crystal & symmetry & method & remark & calculated optical absorption onset relative to Eg [eV] & direct-transition absorption onset at α = 10 × 10⁴ cm⁻¹ [eV] & direct absorption coefficient at 589 nm [per μm] & ideal solar conversion efficiency of a 0.5 micron thick PV cell without phonon-assisted absorption [%] \\
\hline
triclinic PaBr3 & P-1 & r²SCAN+rVV10 shifted to the HSE06 gap & - & 0.11 & 1.49 & 9.7 & 26.8 \\
hexagonal CuNd3GeSe7 & P63 & r²SCAN+rVV10 shifted to the HSE06 gap & 4f levels left out & 0.32 & 2.92 & 0.00 & 12.0 \\
triclinic Sn2MnRbCl8 & P-1 & r²SCAN+U+rVV10 shifted to the HSE06 gap & - & 0.14 & 2.50 & 8.3 & 27.3 \\
monoclinic VLi4I6F & Cm & r²SCAN+U+rVV10 shifted to the HSE06 gap & - & 0.04 & 3.27 & 7.3 & 22.4 \\
tetragonal PbFr2Br2Cl2 & I4/mmm & r²SCAN shifted to the HSE06 gap with spin–orbit coupling & - & 0.00 & 3.72 & 0.00 & 15.5 \\
trigonal Sc2O2Se & P-3m1 & r²SCAN shifted to the HSE06 gap & - & 0.90 & 3.12 & 0.00 & 3.2 \\
monoclinic SiAsH & Pm & r²SCAN+rVV10 shifted to the HSE06 gap & - & 0.65 & 3.71 & 0.00 & 5.3 \\
tetragonal Cu2SrLi2N2 & I41/amd & r²SCAN shifted to the HSE06 gap & - & 0.20 & 1.31 & 20 & 25.1 \\
monoclinic MnP4O12 & P21 & r²SCAN+U shifted to the HSE06 gap & - & 0.44 & 3.41 & 0.00 & 4.5 \\
tetragonal Pu2BaLi2O7 & I4/mmm & r²SCAN shifted to the HSE06 gap & - & 0.23 & 3.62 & 0.00 & 6.7 \\
CaAuF6 & P-1 & r²SCAN shifted to the HSE06 gap & - & 0.00 & 2.52 & 0.00 & 7.4 \\
monoclinic UTl2Li2Se4 & C2/m & r²SCAN+rVV10 shifted to the HSE06 gap & - & 0.53 & 3.24 & 0.00 & 7.0 \\